{"formula": "AlB2-type HfB₂", "xc": "DFT-r2SCAN", "highest phonon frequency [cm-1]": 826, "mean phonon frequency [cm-1]": 480, "Debye temperature of the mean phonon frequency [K]": 920, "widest phonon gap [cm-1]": 210, "zero point energy [meV/atom]": 89.2, "isochoric specific heat at 298 K [J/(g K)]": 0.239, "experiment": "Debye temperature = 499 K (calorimetric, low-temperature heat capacity)"}
{"formula": "monoclinic ScSeS", "sg": "No. 4", "xc": "DFT-r2SCAN", "remark": "has imaginary modes; may be too low, without LO-TO splitting", "highest phonon frequency [cm-1]": 335}
{"formula": "rhombohedral zinc nickel iron oxide ZnNiFe₄O₈", "sg": "No. 160", "xc": "r2SCAN+U", "highest phonon frequency [cm-1]": 664, "mean phonon frequency [cm-1]": 351, "Debye temperature of the mean phonon frequency [K]": 673, "widest phonon gap [cm-1]": 0, "zero point energy [meV/atom]": 65.2, "isochoric specific heat at 298 K [J/(g K)]": 0.569}
{"formula": "monoclinic IrSiTe", "sg": "No. 14", "xc": "DFT-r2SCAN", "highest phonon frequency [cm-1]": 476, "mean phonon frequency [cm-1]": 216, "Debye temperature of the mean phonon frequency [K]": 414, "widest phonon gap [cm-1]": 84, "zero point energy [meV/atom]": 40.1, "isochoric specific heat at 298 K [J/(g K)]": 0.193}